First-principles data

When the reaction Ru(tmm)(CO)3 → Ru(tmm)(CO)2* + CO* (Ru(tmm)(CO)3 = tricarbonyl(trimethylenemethane)ruthenium) at a full inhibitor layer of iodoethane (bound by EtI → C2H5* + I*; 2.7 per nm²) on bare Cu(111) (1.48 nm² cell, gas at 10 Pa) is calculated with transition-state theory on optB88-vdW//r2SCAN+rVV10 (remark: not checked against measurements; from a constrained structure, not a true saddle; with estimated vibrations), the Arrhenius activation energy Ea with the adsorbed state as initial state, T = 250 °C is 1.32 eV, the log10 of the rate constant from the adsorbed state in s⁻¹ at 250 °C is 0.3, the log kb (base 10, backward reaction, s⁻¹) at 250 °C is 5.5 and the log10 of the one-way (forward) rate per site in s⁻¹ at 250 °C, with no reverse reaction is -9.1.

When the reaction [C2H3O2]* + WCl5 → Cl* + [C2H3O2]WCl4* at a full inhibitor layer of acetic acid (bound by AcOH + OH* → C2H3O2* + H2O; 5.4 per nm²) on amorphous Al2O3 with 7.2×10¹⁴ OH/cm² (1.11 nm² supercell, gas pressure 10 Pa) is calculated with transition-state theory on HSE06-D3(BJ)//r2SCAN+rVV10 (remark: not checked against measurements; from a constrained structure, not a true saddle; one patch of a glass that a learned potential made; the reference layer relaxed to a lower form; the slab has a lower form; with estimated vibrations), the Arrhenius activation energy Ea with the adsorbed state as initial state, T = 400 °C is 2.42 eV, the log10 of the rate constant from the adsorbed state in s⁻¹ at 400 °C is -4.9 and the log10 of the one-way (forward) rate per site in s⁻¹ at 400 °C, with no reverse reaction is -9.6.